First-principles data

r²SCAN+D3(BJ) gives monoclinic ScYO3 (Cm, no. 8) an average electron effective mass of 2.52 mₑ. SevenNet-l3i5 (machine-learned potential) gives the rhombohedral RuIr(11-20) surface (R-3m, no. 166) (film thickness 5.4 Å) a surface energy γ of 3.2 J m⁻². PBE+D4 gives the (10-10) surface of Al5InSb6 (P31m) (13.1 Å film) an ionisation energy of 4.9 eV. DFT (PBE) predicts that substitutional tin on the antimony site (next to 1 Al and 3 B) in trigonal AlBSb2 (P3m1, no. 156) (1 in every 18 substituted) has a mean density of states in a window of roughly ±0.4 eV centred on E_F of 0.103 states/eV per atom.